First-principles data

Q: What does r²SCAN give for cubic Ta [Im-3m, cubic] (pulled along [100] under a steady isostatic pressure of 4 GPa, otherwise free to deform, stress and strain zeroed after pressurization) (remark: not checked against measurements)?
A: The ideal strength in tension (first peak of the true stress vs. strain curve) is 14.8 GPa and the engineering strain corresponding to the ideal tensile strength is 16.5 %.

Q: What does r²SCAN give for an ordered alloy with Al on 1 of 4 Ga sites in GaAs [F-43m, cubic] (P-43m Ga3AlAs4 cell, zero net charge, [111] tensile loading, transverse and shear stresses relaxed) (remark: not checked against measurements; earlier instabilities weren't tested)?
A: The ideal strength in tension (first peak of the true stress vs. strain curve) is 13.4 GPa, the engineering strain corresponding to the ideal tensile strength is 15 % and the Δσ_ideal/σ_ideal(pure host) is 2.2 %.

Q: What does RPBE give for cubic CoSi2 [Fm-3m, cubic] (cubic fluorite phase, [110] tensile loading, zero lateral and shear stresses) (remark: the same calculation in r2SCAN missed its lab check; in r2SCAN an instability sets in before the peak; the crystal gives way abruptly)?
A: The ideal strength in tension (first peak of the true stress vs. strain curve) is 23.3 GPa.

Task: estimate the r²SCAN result for hexagonal AlN [P63mc, hexagonal] (hexagonal wurtzite, tensile loading parallel to [10-11], cell otherwise free to deform) (remark: this method missed its lab check).
Answer: ideal strength in tension (first peak of the true stress vs. strain curve) 46.5 GPa and ideal strength to Young's modulus ratio 0.147

Task: estimate the r²SCAN result for monoclinic HfO2 [P21/c, monoclinic] (baddeleyite cell with a < b < c and β = 100°, tensile strain along [101] under uniaxial-stress conditions) (remark: this method missed its lab check).
Answer: ideal strength in tension (first peak of the true stress vs. strain curve) 9.50 GPa and ideal strength to Young's modulus ratio 0.035

Task: estimate the RPBE result for an ordered alloy with Sn on 1 of 16 Si sites in Si [Fd-3m, cubic] (F-43m Si15Sn cell, zero net charge, [111] tensile loading, transverse and shear stresses relaxed) (remark: not checked against measurements; earlier instabilities weren't tested).
Answer: ideal strength in tension (first peak of the true stress vs. strain curve) 16.2 GPa, engineering strain corresponding to the ideal tensile strength 17.5 % and Δσ_ideal/σ_ideal(pure host) -11.9 %

Q: What does GGA-PBEsol give for a substitutional tellurium impurity at the Σ5 (310)[001] symmetric tilt grain boundary in face-centered cubic copper (GB coverage: 1 Te/(0.20 nm²), loading: tension along the GB normal, T: 0 K, lateral lattice: fixed, bicrystal: 40 sites, min. width: 3.6 Å, GB spacing: 12 Å) (remark: not checked against measurements; usually a few % past an instability)?
A: The theoretical tensile strength (peak normal stress) is 12.4 GPa.

Q: What does HSE06 on r2SCAN geometries give for cubic SiC [F-43m, cubic] (under [110] uniaxial tensile stress) (remark: the same calculation in r2SCAN missed its lab check)?
A: The ideal tensile strength (ITS) estimate at the critical strain from r2SCAN is 59.3 GPa.

Task: estimate the GGA-PBEsol result for an interstitial carbon impurity at the Σ3 (111)[1-10] symmetric tilt grain boundary in body-centered cubic molybdenum (GB coverage: 1 C/(0.17 nm²), loading: tension along the GB normal, T: 0 K, lateral lattice: fixed, bicrystal: 30 sites, min. width: 4.5 Å, GB spacing: 14 Å) (remark: not checked against measurements; a rearranged structure's, as it gave way in part first, so it may depend much on the loading steps; usually a few % past an instability).
Answer: theoretical tensile strength (peak normal stress) 41.1 GPa

Task: estimate the RPBE result for hexagonal Si3N4 [P63/m, hexagonal] (β-Si3N4-type phase, tensile loading in the [10-11] direction, all other stresses zero) (remark: the same calculation in r2SCAN missed its lab check).
Answer: ideal strength in tension (first peak of the true stress vs. strain curve) 55.0 GPa

Q: What does GGA-PBEsol give for cubic W [Im-3m, cubic] (under [110] uniaxial tensile stress) (remark: the same calculation in r2SCAN missed its lab check; in r2SCAN an instability sets in before the peak)?
A: The ideal strength in tension (first peak of the true stress vs. strain curve) is 53.3 GPa.

Q: What does GGA-PBEsol give for Th substituting for Ir at the Σ5 (210)[001] symmetric tilt grain boundary in fcc Ir (one Th atom per 0.17 nm² of boundary, pulled along its normal at 0 K with the lateral lattice held, 30-site bicrystal 3.9 Å across at its narrowest with boundaries 13 Å apart) (remark: not checked against measurements; usually a few % past an instability)?
A: The theoretical tensile strength (peak normal stress) is 25.2 GPa.

Q: What does HSE06 on r2SCAN geometries give for hexagonal GaN [P63mc, hexagonal] (wurtzite phase, tensile loading along [0001] at a fixed pressure of −2 GPa, remaining stresses relaxed, stress and strain measured from the hydrostatically loaded crystal) (remark: not checked against measurements)?
A: The ideal tensile strength (ITS) estimate at the critical strain from r2SCAN is 32.4 GPa.

Task: estimate the GGA-PBEsol result for MoSi2 [I4/mmm] (C11b structure, in tension along [101], other stresses relaxed) (remark: the same calculation in r2SCAN missed its lab check; in r2SCAN an instability sets in before the peak).
Answer: ideal strength in tension (first peak of the true stress vs. strain curve) 36.4 GPa

Q: What does RPBE give for cubic TiN [Fm-3m, cubic] (pulled along [111] under a steady isostatic pressure of 8 GPa, otherwise free to deform, stress and strain zeroed after pressurization) (remark: not checked against measurements; in r2SCAN an instability sets in before the peak)?
A: The ideal strength in tension (first peak of the true stress vs. strain curve) is 107.5 GPa and the engineering strain corresponding to the ideal tensile strength is 42.5 %.

Q: What does GGA-PBEsol give for cubic C [Fd-3m, cubic] (pulled along [100] under a steady isostatic pressure of 8 GPa, otherwise free to deform, stress and strain zeroed after pressurization) (remark: not checked against measurements)?
A: The ideal strength in tension (first peak of the true stress vs. strain curve) is 230.7 GPa and the engineering strain corresponding to the ideal tensile strength is 37.5 %.